DFT results

monoclinic Ga2ScAsS3 in #8 was studied in PET-MAD-S 1.6 (machine-learned potential), where its average volume per atom equals 24.4 A^3/atom.